Simulation summary

When InBAl₃N₅ in R3m is calculated with r2SCAN, the orientationally averaged effective hole mass (harmonic average) is 0.726 m_0. We ran HSE06 on SnLa₂Se in P4/mmm and found that its Debye temperature from elastic constants is 240.8 K. When RhYLiSb in F-43m is calculated with PBEsol (remark: without LO-TO splitting), the maximum zone-center phonon frequency (no LO-TO splitting) is 343 1/cm. We ran PBEsol on Cd4HgSe5 in R3m (at 8 GPa) and found that its mean atomic volume is 25 Å^3/atom.